Computed values

Compound, Space group, System, Method, Result
C4 Os1 Sc3, C2/m, electrons, HSE06 + spin-orbit coupling, thermopower S with 1e+18 carriers/cm³ at 300 K 12 μV K⁻¹; thermopower S with 1e+19 carriers/cm³ at 300 K 12 μV K⁻¹; thermopower S with 1e+20 carriers/cm³ at 300 K 12 μV K⁻¹; thermopower S with 1e+21 carriers/cm³ at 300 K 13 μV K⁻¹
Ag2 S3 Se1 Y2, Cm, -, DFT (r2SCAN), "maximum squared thickness-shear coupling factor 0.5 %; maximum effective transverse piezoelectric stress constant of a clamped thin film 0.33 C m⁻²; maximum harvesting FOM (e_31,f)²/(ε_0ε_r) 0.75 GPa"
B2 O4 Sr1, P2₁/c, absolute temperature 600 K, DFT (r2SCAN), v_median of heat carriers along the axis of smallest κ 2.1 km s⁻¹; median τ of heat-carrying phonons along the direction of lowest κ 6.5 ps
BaZn2Ti2O7, Imm2, -, DFT (r2SCAN), position of the strongest infrared absorption band 274 1/cm; maximum IR mode intensity 4325 km/mol; IR intensity summed over all modes 13999 km/mol; highest LO frequency of the IR-active modes 814 1/cm